Computed values

Crystal  Symmetry  Case  Method  Remark  Result
monoclinic hafnium dioxide  #14  Y-W pair (Y_{Hf}–W_{Hf}), charge 0, spin 1/2, about C1 symmetry, nucleus: Hf with 7 O at 2.04 to 2.23 Å, 3.4 Å from the atom with the most spin  HSE06  hardly checked against measurements for such a metal; the isotropic part lacks core polarization  ¹⁷⁷Hf A-tensor eigenvalue of smallest magnitude 25.5 MHz; hafnium-177 hyperfine interaction tensor eigenvalue with the middle absolute value 26.3 MHz; principal component of A(¹⁷⁷Hf) with the largest absolute value 28.7 MHz
amorphous In-Ga-Zn-O (In:Ga:Zn = 1:3:6)  -  Zn atom (bonded to 4 O and 1 H; to 5 O without the defect; 1.87 Å from the defect) at an O vacancy holding one H (charge -1; as H on metal; the missing O was bonded to 2 Ga and 2 Zn; nearest metals Zn at 1.8 Å, Zn at 2.2 Å, Ga at 2.7 Å, Ga at 3.1 Å and Ga at 3.4 Å)  LAK on r²SCAN geometries  such values missed their lab check; a learned potential made the glass; it may ionize in a larger cell; metals trap two of the electrons, and in HSE06 such forms are almost never as stable as charge +1; the sign means little, as η is near 1  ⁶⁷Zn quadrupolar coupling constant C_Q -14.6 MHz
gas-phase protolysis Ni(EtCp)2 + HCOOH → Ni(EtCp)(HCOO) + EtCpH  -  EtCpH: 1-ethylcyclopentadiene  r²SCAN-D4//ωB97X-D3(BJ)  the same calculation in ωB97M-V missed its lab check on activation energies; the saddle lies below the separated products  activation enthalpy at 298 K relative to the separated reactants on the triplet surface 38.2 kJ/mol
otherwise hydrogen-terminated Ge(001) 2x1 surface  -  reaction AlCl3(g) → AlCl2* + Cl* (dissociative adsorption) at the two atoms of one dimer (bare Ge and bare Ge), lateral cell area of 2.56 nm²  rev-vdW-DF2//r²SCAN+rVV10  r2SCAN+rVV10 missed its lab check on barriers; no saddle was found  forward reaction barrier from the adsorbed state 0.43 eV
zinc-blende-type GaN alloyed with Be and Sn at cation fractions of 8.33% and 8.33%, respectively  -  fully relaxed Ga40Be4Sn4N48 supercell, one special quasi-random structure  r2SCAN  not checked against measurements  lattice parameter a 4.496 angstrom
zinc-blende-type Al0.75Sc0.25N alloyed with Mg and Hf at cation fractions of 4.17% and 4.17%, respectively  -  fully relaxed Al32Sc12Hf2Mg2N48 supercell, one special quasi-random structure  r²SCAN+rVV10  not checked against measurements  energy difference from the wurtzite phase, E − E_wurtzite 116.1 meV per formula unit
pristine CsCl-type RhAl crystal  -  uniaxial extension normal to (111), 0 K, transverse dimensions held constant, no shearing, minimal periodic cell forbids slip, + = tension  r2SCAN  -  tensile stress at 18% strain 29.6 GPa; tensile stress at 21% strain 30.7 GPa; tensile stress at 24% strain 31.1 GPa; tensile stress at 27% strain 31.2 GPa; tensile stress at 27.75% strain 31.2 GPa; tensile stress at 28.5% strain 31.2 GPa
Ge–H cleavage of GeH2(GeH3)-H by NH2O⁻ (germanium cluster model, aqueous)  -  3 added explicit waters, c(etchant) = 1 mol/L, along the associative path  ωB97M-V/C-PCM//B3LYP-D4  this method missed its lab check; the change with temperature is unreliable; ωB97M-V's barriers for Ge and SiGe are far above those from measured etch rates  lg(k/s⁻¹) per bond from Eyring theory at 80 °C and c(etchant) = 1 mol/L -6.7
reaction Ir(cod)(Cp)* → Ir(cyclo[CCH2CH2CHCHCH2CH2CH])(Cp)* + H* on Ir(111) precovered with 7.4 O per nm²  -  1.61 nm² cell, cod: 1,5-cyclooctadiene  optB88-vdW//rev-vdW-DF2  the same calculation in rev-vdW-DF2 missed its lab check on clean surfaces' barriers; the barrier may be too high, as the path starts above the reactants' lowest state; any barrier to entering the layer is left out  apparent activation energy relative to the gas-phase reactant -0.15 eV
Sc on one Si site 5.1 Å below the Si-terminated C49-TiSi2(021) surface  -  axes labelled so that a < c < b  RPBE on rescaled rev-vdW-DF2 geometries  the same calculation in rev-vdW-DF2 missed its lab check on pure metals; the real surface would probably be partly covered by its own adatoms  substitution energy of Sc for Si relative to bulk Sc and bulk Si 1.39 eV
clean RuO2(110)  -  ordered monolayer of the phosphonic acid C4H11O3P (R-PO(OH)2 → RPO3H* + H*, R = butyl, H* on a surface anion), areal density 3.4 nm⁻², 2-molecule supercell  r²SCAN+rVV10 on rev-vdW-DF2 geometries  not checked against measurements; r2SCAN+rVV10's magnetism here may be an artefact; a proton has passed between the heads, so the equation gives their average form; without spin, though the layer may be magnetic  energy change per molecule on reaction of the gas with the uncoated surface (negative if energy is released) -3.57 eV
S_Si at the coincidence interface of tetragonal MoSi2(110) with TiN(001)  -  area per solute 1.06 nm², supercell with 6:12 surface cells, rotation angle 1.7°, in-plane strains in TiN of 2.7% and -3.8%  PBEsol  not checked against measurements; an idealized interface, with no sites tried inside the TiN  ΔE_seg for the lowest-energy segregation site, bulk MoSi2 substitutional reference (negative = attractive) -1.38 eV
gas-phase ligand-exchange reaction RuOF4 + SiCl4 → RuOClF3 + SiCl3F  -  -  ωB97X-D3(BJ)  -  entropy of reaction at 298 K and 1 bar 22.1 J/(mol K); ZPE contribution to the enthalpy of reaction 0.5 kJ/mol
gas-phase SiHCl3 activation by Ru(C6H6) through oxidative addition to yield RuH(SiCl3)(C6H6)  -  -  ωB97X-D3(BJ) (ωB97X-V for some structures)  an atom bridges the metal and another atom in the product  entropy of reaction at 298 K and 1 bar -169.5 J/(mol K); ZPE contribution to the enthalpy of reaction 6.9 kJ/mol
IGZO (ZnInGaO4)  #160  Sn incorporated on the Zn sublattice (Sn_{Zn}), ordered host, defect in charge state +2  HSE06 (partly with r²SCAN force constants) + T-matrix  not checked against measurements; the defect's scattering is probably a little low; a charged defect's resonance can depend on the cell's size; the real, disordered material conducts heat much less well  lowest resonance frequency in phonon scattering from the phase shifts, including broad resonances 5.1 THz
aqueous-phase Ge–O hydrolysis of Ge(OH)3-OSiH3, a cluster mimicking the oxide on SiGe, with H3O⁺ as the acid  -  no extra explicit H2O, [etchant] = 1 M, associative mechanism  ωB97M-V/SMD//B3LYP-D4  this method missed its lab check; with so few waters the barrier may be far off  gas-phase electronic contribution to the activation free energy at 25 °C 14.6 kJ/mol; continuum solvation contribution to the Gibbs energy of activation at 25 °C 27.9 kJ/mol; ZPE part of the Gibbs barrier (25 °C) 4.4 kJ/mol; thermal contribution to the activation enthalpy (excluding zero-point energy) at 25 °C -2.9 kJ/mol; entropic contribution (−TΔS‡) to the Gibbs free energy of activation at 25 °C 8.1 kJ/mol